DFT results

Formula, Space group, Case, Method, "net atomic charge of Ce from Bader analysis, defect charge state +1 [e]", "net atomic charge of Ce from Bader analysis, defect charge state 0 [e]"
ordered In0.125Al0.875N, "Cm, #8", "cerium dopant on an aluminum site (Ce_{Al}), an ordered alloy, on the 2a site with 4 N neighbours at a mean 1.91 Å", r²SCAN, 2.04, 1.79